Simulation summary

Compound	Space group	Method	Calculated energy gap [eV]
Ag₆Cl₈Hg	Fm3̄m	WC	0.8